1. amorphous Si2N2O with 1.7 NH2, 3.4 OH and 3.4 NH per nm², etch step (*NH)2(*O)Si(OH) + HCl(g) → (*NH)2SiCl(OH) + *OH (HCl breaking the Si-O back bond), at the Si that starts bonded to O at 1.62, O at 1.66, N at 1.70 and N at 1.73 Å, whose 1.66 Å bond breaks, 1.18 nm² cell: r²SCAN+rVV10 (remark: its edge-sharing tetrahedra may be unusually reactive; one patch of a glass that a learned potential made; one site of one small amorphous model; the surface is metastable, as it has a lower form) length of the newly formed Si–Cl bond in the product 2.06 Å, length of the newly formed O–H bond in the product 0.97 Å
2. monoclinic HfO2 [P21/c], C on O's site next to Zr on Hf's site, charge -1, spin 1/2, on the O site with 4 Hf at a mean 2.20 Å, about C1 symmetry, nucleus: O with 4 Hf at 2.15 to 2.23 Å, 2.68 Å from the atom with the most spin: DD-PBE0 on HSE06 geometries (remark: this charge is never the stable one) isotropic part of the ¹⁷O hyperfine tensor -11.4 MHz, uniaxial hyperfine constant b of the oxygen-17 nucleus (A∥ = a + 2b) -5.45 MHz, e²qQ/h for ¹⁷O -0.70 MHz, atomic spin population (Voronoi partitioning) 0.034 electrons
3. P interstitial in a-Cu50Ta50, relaxed from the largest voids, mean over sites: PBEsol on r²SCAN geometries (remark: not checked against measurements; a learned potential made the glass) E_sol (ref. bulk P) -1.38 eV
4. ordered Hf0.5Zr0.5O2 [Pc], hydrogen interstitial adjacent to tungsten on the hafnium site, net spin 1 μB at charge -2 and 0 μB at charge -3, in a metastable form at charge -2: DD-r²SCAN (remark: such values missed their lab check) vertical emission energy for radiative electron capture at charge state -2 0.10 eV, vertical optical transition energy for electron ionization at q = -3 2.05 eV
5. zincblende ZnS, sulfur vacancy defect adjacent to sodium on the zinc site, in its lowest form at each charge: r2SCAN (remark: not checked against measurements) transition level ε(+/-) measured from the VBM 1.46 eV, pressure dependence of the (+1/-1) level above EV, d(ET − EV)/dP -104 meV/GPa, pressure derivative of the (+1/-1) level depth below the conduction-band minimum 163 meV/GPa
6. wurtzite GaN [P63mc], B on Ga's site next to Ca on Ga's site, charge 0, spin 1/2, about Cs symmetry, nucleus: Ga with 4 N at 1.93 to 1.96 Å, 1.96 Å from the atom with the most spin: r²SCAN on HSE06 geometries (remark: the isotropic part lacks core polarization; in a test radical the isotropic part was over 25% off the all-electron value) A_iso(⁶⁹Ga) -98.0 MHz, Ga-69 dipolar hyperfine constant A_dip (A∥ = A_iso + 2A_dip) 2.96 MHz
7. the reaction CH3CHNCH3* → CH3CNCH3* + H* on Al-terminated NiAl(100): RPBE//rev-vdW-DF2 intrinsic activation energy of the surface step, from the adsorbed reactant 0.44 eV, apparent activation energy relative to the gas-phase reactant -0.96 eV
8. clean wurtzite ZnO(10-10), ordered monolayer of the amine C8H19N (R-NH2 → RNH2*, R = octyl), 2.98 molecules per nm², 1 per cell: BEEF-vdW on rev-vdW-DF2 geometries (remark: not checked against measurements) monolayer formation energy per molecule from the uncoated substrate and the vapor (negative values favorable) -1.67 eV
9. zinc-blende ZnSe [F-43m], interstitial H next to interstitial H, charge 0, D2d symmetry, local vibrational mode: the 3rd highest of 3, mainly a rattling of the whole H2 molecule: HSE06 at r²SCAN's lattice harmonic vibrational frequency (64-site supercell, single k-point) 603 cm⁻¹
10. amorphous In-Ga-Zn oxide (In:Ga:Zn = 3:2:1), O atom (bonded to 2 In, 1 Ga and 1 Zn; 3.22 Å from the defect) at interstitial H (charge -1; as H on metal; nearest metals Zn at 1.8 Å, In at 1.8 Å, In at 2.7 Å, Zn at 3.3 Å and Zn at 3.3 Å): LAK on r²SCAN geometries (remark: such values missed their lab check; a learned potential made the glass; usually not the lowest form at this charge; the sign means little, as η is near 1) ¹⁷O quadrupole coupling C_Q (eQV_zz/h) -2.17 MHz
11. reconstructed variant of F-bearing amorphous Al2O3, one impact of a neutral 35 eV Ar atom, incident along the normal, aimed at a point 0.1 Å from the highest Al atom, on a line that passes 0.84 Å from F 1.3 Å above the top and 0.10 Å from Al at the top, slab at 0 K, depths below the host's highest atom, negative above it: r²SCAN molecular dynamics (remark: one trajectory, not a mean; a learned potential made the glass) ΔE_pot at 1 fs -0.02 eV, ΔE_pot at 6 fs 0.12 eV, ΔE_pot at 11 fs 1.61 eV, ΔE_pot at 16.1 fs 7.54 eV, ΔE_pot at 18.2 fs 8.89 eV, ΔE_pot at 22.9 fs 4.95 eV
12. EI fragmentation Mn(SiH3)(CO)4 + e⁻ → [SiH3]⁺ + Mn(CO)4 + 2e⁻ (gas phase): ωB97M-V//ωB97X-D3(BJ) (remark: not checked against measurements; a ground state's spin is unsure) thermochemical threshold at 0 K 10.64 eV
13. HfO2/SiO2 on Si0.5Ge0.5(001) pseudomorphically strained to Si, Si atom (bonded to 1 O at 1.65 Å, 2 Ge at 2.39 to 2.42 Å and 1 Si at 2.48 Å; 1.3 Å from the defect's centre; 0.4 Å into the Si0.5Ge0.5 from the Si0.5Ge0.5/SiO2 interface at the channel's upper face) at an O vacancy (charge 0; 0.1 Å into the amorphous SiO2 from the Si0.5Ge0.5/SiO2 interface at the channel's upper face) in a stack: HSE06 (remark: one small model of the interface; the alloy is an ordered stand-in) IAO-derived net atomic charge q(Si) in the ground state 0.60 e
14. unpassivated W(110) surface, reaction Cl* + AlMe2* → AlMe2Cl (ligand's removal by a reducing agent's fragment; following AlMe2Cl → AlMe2* + Cl*; the grafted Al is bonded to four W of the surface), 1.13 nm² cell: RPBE//r²SCAN+rVV10 (remark: not checked against measurements; the starting surface has a lower form) reaction energy including product desorption 1.24 eV, surface reaction energy excluding product desorption 0.34 eV, ΔE_des of the gaseous product 0.90 eV
15. Si at the Al Σ11 (332) symmetric tilt GB with [1-10] tilt axis (fcc), one solute atom per 1.12 nm²: RPBE (remark: only its sign in r2SCAN was checked against measurements) Rice-Wang change in cleavage work per impurity atom (negative when embrittling), impurity at its minimum-energy site on either cleaved surface -0.17 eV
16. free-standing (001) slab of antipolar orthorhombic (Pbca) Hf0.5Zr0.5O2 with 6 cation layers, indexed on a 10.0 × 5.2 × 5.1 Å cell, Hf and Zr in alternate planes, bare, doped with 2 Y for Hf and 1 O vacancy per 53 Å² cell, dopants in the outermost cation layer: one-shot HSE06 on r²SCAN+rVV10 orbitals and geometries (remark: not checked against measurements; includes a lasting rearrangement of the host; the k-mesh can miss a band edge) IP (surface near the dopants) 7.60 eV, VBM depth below the far-side vacuum level 7.71 eV, electron affinity (E_vac − EC), near-dopant face 2.61 eV, χ (surface far from the dopants) 2.71 eV, calculated VBM–CBM gap (counting any surface states) 4.99 eV